Computed values

1. reduced-density amorphous InGaZnO$_{4}$ (ρ = 4.75 g cm⁻³), Zn atom (bonded to 3 O at 1.91 to 1.95 Å), defect-free, melt-quenched sample 8: HSE06 on r2SCAN geometries (remark: such values missed their lab check; a learned potential made the glass) quadrupole coupling C_Q of ⁶⁷Zn 46.1 MHz